1. bixbyite indium oxide, Ga–Zn complex (Ga_In–Zn_In): PBE0 (remark: the host may rearrange around Ga_In–Zn_In(+1)) (+1/0) donor level above the valence band 0.90 eV